Q: What does optB88-vdW give for PdMnP(100) surface (P4/nmm) (9.1 Å thick film) (remark: doubtful: it includes the strain energy of another functional's geometry)?
A: The surface energy per unit area is 1.7 J/m².

Task: estimate the PBEsol result for NbVO4(010) surface (Pbcn) (11.5 Å thick film) (remark: doubtful: this method may have relaxed the cell to another structure than the given one).
Answer: surface energy per unit area 1.7 J/m²

Task: estimate the EAM (force field) result for Cu9NiPt2(0001) surface (P-3m1) (6.3 Å thick film).
Answer: surface energy per unit area 2.1 J/m²

Q: What does r2SCAN+D3(BJ)-ATM give for ZnRh2Ge(110) surface (Fm-3m) (4.2 Å thick film)?
A: The surface energy per unit area is 1.7 J/m².

Task: estimate the r2SCAN result for InCuPd4(010) surface (C2/m) (7.6 Å thick film).
Answer: surface energy per unit area 1.6 J/m²

Q: What does MS1 give for Si3CSn2(010) surface (Cm) (7.7 Å thick film) (remark: doubtful: it includes the strain energy of another functional's geometry)?
A: The surface energy per unit area is 1.2 J/m².

Task: estimate the PBEsol result for In2V4CN(10-10) surface (P-3m1) (5.2 Å thick film).
Answer: surface energy per unit area 2.5 J/m²

Task: estimate the r2SCAN result for CoMgB(101) surface (P4/nmm) (11.9 Å thick film).
Answer: surface energy per unit area 2.1 J/m²

Task: estimate the r2SCAN+SOC result for ordered Hf0.25Ti1.75N(010) surface (Imm2) (3.5 Å thick film) (remark: doubtful: it includes the strain energy of another functional's geometry).
Answer: surface energy per unit area 2.5 J/m²

Task: estimate the HSE06 result for Ga2AgLa8(010) surface (C2/m) (7.7 Å thick film) (remark: doubtful: it includes the strain energy of another functional's geometry).
Answer: surface energy per unit area 0.8 J/m²

Q: What does optPBE-vdW give for SnRh8(100) surface (I4/mmm) (8.1 Å thick film) (remark: doubtful: it includes the strain energy of another functional's geometry)?
A: The surface energy per unit area is 2.3 J/m².

Q: What does PBEsol give for Nb5S2(110) surface (I4/mmm) (11.8 Å thick film)?
A: The surface energy per unit area is 1.7 J/m².

Task: estimate the PBEsol result for Ni2LiSi(110) surface (Fm-3m) (3.9 Å thick film).
Answer: surface energy per unit area 1.3 J/m²

Q: What does PBEsol give for the (100) surface of CuTa2O6 (Imm2) (5.7 Å film)?
A: The surface energy per unit area is 0.8 J/m².

Q: What does BLYP give for CoPTe(001) surface (P21/c) (11.5 Å thick film) (remark: doubtful: it includes the strain energy of another functional's geometry)?
A: The surface energy per unit area is 0.4 J/m².

Task: estimate the optPBE-vdW result for L12 FeNi3(311) surface (Pm-3m) (5.3 Å thick film) (remark: doubtful: it includes the strain energy of another functional's geometry).
Answer: surface energy per unit area 2.5 J/m²